| formula | space group | method | modulus of rigidity (Hill average) [GPa] | VRH Young's modulus [GPa] | C$_{11}$ [GPa] | C$_{12}$ [GPa] | C$_{13}$ [GPa] | C$_{33}$ [GPa] |
|---|---|---|---|---|---|---|---|---|
| In$_2$Zr$_5$C$_3$ | R-3m | PET-OMAD-S (machine-learned potential) | 83.49 | 204.1 | 248.4 | 70.08 | 60.75 | 224.2 |